Computed values

We ran r²SCAN+rVV10 on polar orthorhombic (Pca21) Hf0.5Zr0.5O2 with Mn on 6.25% of the cation sites and compensating vacancies on 3.12% of the O sites (stress-free, one Hf15Zr15Mn2O62 SQS, monodomain, 1 = long axis, 3 = polarization direction with fluorite as the nonpolar reference) (remark: not checked against measurements) and found that its piezoelectric coefficient e33 is -1.19 C/m2, its piezoelectric coefficient e31 is -1.21 C/m2, its piezoelectric coefficient e32 is -1.52 C/m2, its piezoelectric coefficient e15 is -0.16 C/m2 and its piezoelectric coefficient e24 is 0.60 C/m2.
We ran PBEsol + Landauer transport on an interstitial oxygen impurity at the [010]-axis (101) symmetric tilt boundary in θ-CuAl2 (number of solute atoms per unit GB area = 1.08 nm⁻²) (remark: the same calculation in r2SCAN missed its lab check on pure metals' clean boundaries; a lower structure of the clean boundary exists) and found that its excess specific resistance relative to the clean boundary is 0.051 fΩ m², its areal resistance is 0.690 fΩ m², its average probability of electron reflection is 41.1 % and its area-normalized Landauer conductance is 0.5956 ×10¹⁵ S/m².
We ran scalar-relativistic r²SCAN on the C–S pair (neutral atoms, isolated) (lowest-energy state found, ratio of the interatomic potential to the unscreened nuclear repulsion) (remark: not checked against measurements) and found that its screening function at r = 0.35 Å is 0.178, its screening function at r = 0.4 Å is 0.144, its screening function at r = 0.45 Å is 0.118, its screening function at r = 0.5 Å is 0.0985, its screening function at r = 0.6 Å is 0.0712 and its screening function at r = 0.7 Å is 0.0534.
We ran harmonic transition-state theory on RPBE//rev-vdW-DF2 on the reaction Ru(CH2CHCHCH2)* → Ru(CH2CHCHCH)* + H* on Ru(0001) precovered with 11.8 O per nm² (1.02 nm² cell) (remark: the barrier may be too high, as the path starts above the reactants' lowest state) and found that its log10 of the rate constant of the forward reaction in s⁻¹ at 200 °C is -1.5, its log10 of the rate constant of the forward reaction in s⁻¹ at 300 °C is 0.9, its log10 of the rate constant of the forward reaction in s⁻¹ at 400 °C is 2.7 and its log10(k_rev/s⁻¹) at 300 °C, per site at unit coverages is 7.2.
When gaseous ZrCl3(StBu) (name: (tert-butanethiolato)trichlorozirconium) is calculated with ωB97M-V without VV10//ωB97X-D3(BJ), the molecular dipole moment is 3.14 D.
We ran BEEF-vdW on rescaled rev-vdW-DF2 geometries on substitutional P at a top-layer Si site of the Si/Ti-terminated Ti5Si3(0001) surface (remark: the same calculation in rev-vdW-DF2 missed its lab check on pure metals) and found that its substitution energy E_sub with PH3 gas minus 3/2 H2 as the P reservoir and solid Si as the Si reservoir is -1.67 eV and its impurity segregation energy, E(this site) − E(same site type 5.1 Å deep) is -0.55 eV.
We ran DD-PBE0 on nitrogen incorporated in place of oxygen in an amorphous oxide of In, Ga and Zn in the atomic ratio 1:3:2 (average over sites) (remark: a learned potential made the glass; not checked against measurements, and a related check on crystals missed; a single hole may be bound too weakly) and found that its effective U of the defect is 0.10 eV.
We ran HSE06 on r²SCAN geometries on an O atom (bonded to 2 In and 2 Ga; to 1 In and 2 Ga without the defect; 3.62 Å from the defect) at an O vacancy (charge +2; the missing O was bonded to 2 In and 1 Ga; nearest metals In at 2.1 Å, Ga at 2.5 Å, In at 2.6 Å, In at 3.2 Å and In at 3.3 Å) in amorphous In-Ga oxide (In:Ga = 1:1) (remark: such values missed their lab check; a learned potential made the glass; includes a lasting rearrangement of the glass; the sign means little, as η is near 1) and found that its ¹⁷O C_Q is 2.24 MHz.
We ran DFT-r2SCAN on V_O near the a-Al2O3/a-In3GaZn2O8 interface (0.4 Å into the a-In3GaZn2O8 from interface 1) (remark: one site in one model; one charge is only metastable; the glass itself may hold the carrier; a lower structure may be missing; the same calculation in HSE06 missed its lab check) and found that its +2/0 trap level above the valence band edge of amorphous In3GaZn2O8 is 2.04 eV.
When CN(ads) → C(ads) + N(ads) over Si-terminated Mo5Si3 (110) is calculated with harmonic transition-state theory on optB88-vdW//rev-vdW-DF2 (remark: the same calculation in rev-vdW-DF2 missed its lab check on barriers), the log10 of the rate constant of the forward reaction in s⁻¹ at 200 °C is -9.4, the log10 of the rate constant of the forward reaction in s⁻¹ at 300 °C is -5.6, the log10 of the rate constant of the forward reaction in s⁻¹ at 400 °C is -2.9 and the log10(k_rev/s⁻¹) at 300 °C, per site at unit coverages is -3.8.
We ran DFT-r2SCAN on the C interstitial near the SiO2/4H-SiC(1-100) interface (1.1 Å into the amorphous SiO2 from interface 1, bonded to 1 C + 1 O at charge +2, bonded to 1 O + 2 Si at charge -2) (remark: one site in one model; the same calculation in HSE06 missed its lab check) and found that its thermodynamic charge-state transition energy (+1/0) measured from the valence band top of 4H-SiC is 1.07 eV.
We ran ωB97M-V//ωB97X-D3(BJ) on gas-phase SnH2(NH2) fragmenting into SnH(NH2) and atomic hydrogen (remark: not checked against measurements) and found that its BDE(0 K) is 1.49 eV.
When TiO2 (anatase, 16 f.u.) with Ti partially replaced by 1 Ca and 2 Ta (most stable of the configurations tested, unstressed) is calculated with DFT (LDA) (remark: the same calculation in r2SCAN+rVV10 missed its lab check; the rutile cell can't hold a distortion that may lower it; these methods wrongly put other TiO2 phases below rutile), the energy relative to rutile is -13.5 meV per formula unit.
When the C11b MoSi2(110)/TiN(111)/C11b MoSi2(110) junction with 3 atomic layers of N-terminated rock-salt TiN (bottom/middle/top, surface cell ratio 3:7:3, ε_max = 0.8%, in-plane rotation of close-packed rows between adjacent crystals 19° (lower interface), 19° (upper interface)) is calculated with PBEsol + Landauer transport (remark: the same calculation in r2SCAN missed its lab check on sharp joins of pure metals; an idealized interface; sensitive to the cell, as the crystal has few channels), the areal resistance is 15.7 fΩ m², the average probability of electron reflection is 65.7 % and the area-normalized Landauer conductance is 0.04191 ×10¹⁵ S/m².
When an isolated pair of neutral Al and Tc atoms (lowest electronic state found, head-on collision, by centre-of-mass energy) is calculated with scalar-relativistic Hartree-Fock (remark: not checked against measurements), the distance of closest approach r0 at E = 1 eV is 2.075 angstrom, the distance of closest approach r0 at E = 3 eV is 1.851 angstrom, the distance of closest approach r0 at E = 10 eV is 1.561 angstrom, the distance of closest approach r0 at E = 30 eV is 1.295 angstrom, the distance of closest approach r0 at E = 100 eV is 1.008 angstrom and the distance of closest approach r0 at E = 300 eV is 0.750 angstrom.
When gas-phase negative ion formation via e⁻ + TaO2H → Ta(O)H + O⁻ is calculated with r²SCAN-D4//ωB97X-D3(BJ) (remark: not checked against measurements; a ground state's spin is unsure), the Eth (thermochemical, 0 K) is 5.81 eV.